First-principles data

CsAuTe2Se (C2/c) was studied in EV93, where its harmonic mean of the directional hole effective masses equals 0.973 m0.